First-principles data

Within PBEsol on r²SCAN geometries, Rh substituting for Ru at the (10-11) coherent twin boundary in Ru in No. 194 (remark: not checked against measurements) is found to have a ΔE_seg (smaller-volume site in the fault plane, negative = segregation favored) of -0.035 eV and a minimum segregation energy among sites near the fault, negative if attractive of -0.030 eV.
Ga occupying the Si lattice site at a (4,4)-type quadruple Shockley fault lying in the (0001) plane of SiC in No. 186 (4H polytype, Zhdanov notation read towards the Si face, charge state -1) was studied in PBEsol on rescaled r²SCAN geometries (VASP) (remark: not checked against measurements; uncertain by about 0.01 eV from the potential step across the fault), where its segregation energy (on the site nearest the fault plane, negative if bound, from the bulk's hexagonal site, from the side of the polar fault on which the guest's energy is lower) equals 0.129 eV.